First-principles data

compound & system & functional & remark & peak total electron-impact ionization cross section [Å²] & electron energy at the peak of the ionization cross section [eV] \\
\hline
gaseous Si(NCO)2 & name: bis(isocyanato)silicon & binary-encounter-Bethe (BEB) theory on Hartree-Fock orbitals with an ωB97M-V threshold & not checked against measurements & 10.6 & 86 \\